Simulation summary

SiCl2I* → SiClI* + Cl* on Co/Si-terminated CoSi2(110)
functional: optB88-vdW//rev-vdW-DF2
remark: not checked against measurements
energy change of the surface reaction, each species adsorbed on its own: 0.17 eV

the reaction CH3OH* → CH2OH* + H* on Ru(0001) precovered with 2.9 CH2CHCH2 per nm², 1.02 nm² cell
functional: RPBE//rev-vdW-DF2
remark: not checked against measurements
energy change of the surface reaction, each species adsorbed on its own: 0.51 eV

reaction IrCp(CO)2* + O* → Ir(cyclo[CCHCHCHCH])(CO)2* + OH* on Ir(100)
functional: rev-vdW-DF2
remark: this method puts whole depositions too far uphill; an adsorbate's ring lies on the surface, and has nearly left its metal
energy change of the surface reaction, each species adsorbed on its own: -0.62 eV

CH2CCH* dissociation into CH2* and CHC* on the Hf/N-terminated HfN(100) surface
functional: RPBE//rev-vdW-DF2
remark: not checked against measurements
energy change of the surface reaction, each species adsorbed on its own: 0.87 eV

reaction MoCp2* + H* → Mo(Cp)* + CpH* on Si-terminated Mo5Si3(110)
functional: rev-vdW-DF2
remark: this method puts whole depositions too far uphill
energy change of the surface reaction, each species adsorbed on its own: -0.84 eV

bare Ge(100)-p(2×2), buckled-dimer reconstruction, reaction Si2Cl6 → SiCl3* + SiCl3* (dissociative adsorption; SiCl3 = trichlorosilyl), surface cell area 1.28 nm²
functional: RPBE//r2SCAN+rVV10
remark: not checked against measurements
reaction energy with the separated reactants as the zero of energy, to the product: -0.78 eV

a-TiSi2O6, reaction Si-O + H2O → Si-OH + H-O of one molecule with one Si-O bond, one representative site, d(Si–O) = 1.61 Å, ∠Si–O–Si = 134°, attacked Si bound to 4 O, leaving O to 2 Si
functional: rev-vdW-DF2 on r2SCAN+rVV10 geometries
remark: the same calculation in r2SCAN+rVV10 missed its lab check on reaction energies; a learned potential made the glass; other bonds change too; the search is unsure in glasses with a metal; the attacked bond doesn't fully break; counted from a lower form of the glass
energy change on reaction, starting from the free gas and the gas-free glass (negative when favoured): 0.27 eV

hydrogenated amorphous silicon, with 10% H (modelled as H12Si108), reaction Si-H + HBr → Si-Br + H2 of one molecule with one Si-H bond, at one 1.49 Å bond picked for a low transition state, with the attacked Si bonded to H at 1.49, Si at 2.37, Si at 2.42 and Si at 2.48 Å, and the leaving H to 1 Si
functional: PBE0-D3(BJ) on r2SCAN+rVV10 geometries
remark: the same calculation in r2SCAN+rVV10 missed its lab check on reaction energies; a learned potential made the glass; some cells of the glass have a lower form
energy of reaction (referenced to the free gas and pristine glass, with the byproduct desorbed to the gas phase, negative when favorable): -0.97 eV

surface reaction cyclo[CH2CH2CH2CH2CH2CH](ads) → cyclo[CH2CH2CH2CH2CHCH](ads) + H(ads) on Rh(100)
functional: optB88-vdW//rev-vdW-DF2
remark: not checked against measurements
energy change of the surface reaction, each species adsorbed on its own: -0.31 eV

*Al(CH3)2ClI + *Cu → *Al(CH3)ClI + *Cu(CH3) on CuAl(001) (η2, Al/Cu-terminated, cell axes b < c < a)
functional: RPBE//rev-vdW-DF2
remark: this method puts whole depositions too far uphill
energy change of the surface reaction, each species adsorbed on its own: -0.53 eV

the reaction SiCl3* → SiCl2* + Cl* on Si-terminated HfSi(210) (axes b < c < a)
functional: rev-vdW-DF2
remark: not checked against measurements
energy change of the surface reaction, each species adsorbed on its own: -0.35 eV

surface reaction PH2_ads → PH_ads + H_ads on single-crystal Cu(111)
functional: optB88-vdW//rev-vdW-DF2
remark: not checked against measurements
energy change of the surface reaction, each species adsorbed on its own: -0.01 eV

Ti(CH3)Cl2(ads) → Ti(CH3)Cl(ads) + Cl(ads) on C54-TiSi2(131) (Si/Ti termination, a < b < c)
functional: optB88-vdW//rev-vdW-DF2
remark: this method puts whole depositions too far uphill
energy change of the surface reaction, each species adsorbed on its own: -0.13 eV

the reaction Ru(acac)* → Ru* + acac* on Al/Ru-terminated RuAl(110), acac: acetylacetonate
functional: RPBE//rev-vdW-DF2
remark: this method puts whole depositions too far uphill
energy change of the surface reaction, each species adsorbed on its own: 0.09 eV

low-k organosilicate glass (SiCOH) with a 1:3 CH3:Si ratio (Si30C10O55H30 supercell), reaction Si-CH3 + HBr → Si-Br + CH4 of one molecule with one Si-CH3 bond, lowest identified by screening such bonds
functional: r2SCAN on r2SCAN+rVV10 geometries
remark: the same calculation in r2SCAN+rVV10 missed its lab check on reaction energies; the glass is a bond-switching model
energy of reaction (referenced to the free gas and pristine glass, with the byproduct desorbed to the gas phase, negative when favorable): -0.97 eV

surface reaction CH3CHC_ads → CH2CHC_ads + H_ads on single-crystal Pt(111)
functional: RPBE//rev-vdW-DF2
remark: not checked against measurements
energy change of the surface reaction, each species adsorbed on its own: 0.39 eV

SiH2Cl2* dissociation to SiHCl2* + H* on the Co/Si termination of CoSi(100), EtCp-precovered at 1.9 nm⁻², 1.56 nm² surface supercell
functional: RPBE//rev-vdW-DF2
remark: not checked against measurements; it may split as it lands
energy change of the surface reaction, each species adsorbed on its own: -0.09 eV

reaction MoCp2* → Mo(Cp)* + (Cp)* on Mo/Si-terminated tetragonal MoSi2(110)
functional: RPBE//rev-vdW-DF2
remark: this method puts whole depositions too far uphill
energy change of the surface reaction, each species adsorbed on its own: 0.07 eV

otherwise clean Si(001)-2×1, strained by −1.5% in its plane, reaction GeH3* → GeH2* + H* (decomposition of an adsorbed fragment; the group's H moves to a surface Si atom that is three or more bonds from its site, and its Ge atom bonds to a surface Si atom that is bonded to its site) at the two atoms of one dimer (Si-GeH3 and Si-H), 2.29 nm² cell
functional: HSE06-D3(BJ)//r2SCAN+rVV10
remark: not checked against measurements; its electronic state is in doubt
ΔE_rxn, product at the best site found: -1.02 eV

Ta(110) with a terrace F coverage of 7.3 nm⁻², etch step *TaOF2 + *F → TaOF3(g) (the Ta is an adatom, and takes F from the terrace), surface unit cell of 1.23 nm²
functional: r2SCAN+rVV10
remark: not checked against measurements
energy of reaction with the products at infinite separation: 3.45 eV
surface reaction energy before product desorption: 0.51 eV
E_des(product): 2.93 eV
reaction energy to the adsorbed product in its lowest form found: 0.02 eV
desorption energy of the gaseous product from its lowest adsorbed form found: 3.43 eV

surface reaction Al(N(CH3)2)2F(ads) → Al(N(CH3)2)F(ads) + N(CH3)2(ads) on Ni2Al3(10-11) with Al termination
functional: r2SCAN+rVV10//rev-vdW-DF2
remark: this method puts whole depositions too far uphill
energy change of the surface reaction, each species adsorbed on its own: 0.28 eV

reaction AlCpCl2* → AlCpCl* + Cl* on Al/Cu-terminated θ-CuAl2(101)
functional: optB88-vdW//rev-vdW-DF2
remark: this method puts whole depositions too far uphill
energy change of the surface reaction, each species adsorbed on its own: 0.07 eV

SiH3Cl* dissociation to SiH2Cl* + H* on the (112) face of Si-terminated tetragonal WSi2 carrying 4.8 CH3 per nm², 1.24 nm² surface supercell
functional: optB88-vdW//rev-vdW-DF2
remark: not checked against measurements; the surface itself rearranges; the layer rearranges into a higher form than its reference, and a lower one may exist
energy change of the surface reaction, each species adsorbed on its own: -0.18 eV

Si3N4(0001) (β phase) covered by NH2 at 6.0 per nm² and NH at 6.0 per nm², etch step (*N)2TiF2 + HF(g) + H2O(g) → (*N)TiF3 + *NH + H2O(g) (HF breaking the Ti-N back bond, with H2O as the proton's relay; once the site has reacted with 1 HF; Ti in place of the reacting Si atom; the site also has a dative bond to *NH2), surface unit cell of 1.50 nm²
functional: rev-vdW-DF2//r2SCAN+rVV10
remark: not checked against measurements; other bonds change too
ΔE_rxn (separated reactants → separated products, most favourable site found): -1.52 eV